Q: What does SevenNet-0 (machine-learned potential) give for SrLaSbS [#160]?
A: The lowest q = 0 optical phonon frequency ν_opt (minus sign if imaginary) is 71.34 cm-1.

Q: What does GW (G0W0@PBEsol) give for MgSc2HfO6 [R-3]?
A: The calculated E_g (direct) is 7.016 eV.